First-principles data

crystal	symmetry	theory	result
Na4CoO3	Cc	DFT-PBE	largest atomic moment 2.16 μB; magnetisation 0.00 T; lead of parallel spins over the best other order -4 meV per magnetic atom
Ni2SbTe	P-6m2	DFT-r2SCAN	volume 17.7 Å³ per atom
triclinic CaGe2O5	-	DFT-r2SCAN	net magnetic moment 0.00 μB per atom
Cd3Cl10P12Si13	P3	r2SCAN+rVV10	density 2.67 g/cm³; energy above competing phases 17 meV/atom; cohesive energy 3.85 eV/atom